Mo((CH3)3CN)2Cl2 adsorbed on Mo(110) precovered with 11.4 Si per nm², 1.75 nm² cell / rev-vdW-DF2 (remark: this method missed its lab check on clean surfaces; the surface itself rearranges; an adsorbed state may be short-lived) / surface binding energy of the adsorbate, Eb (negative if bound) -2.53 eV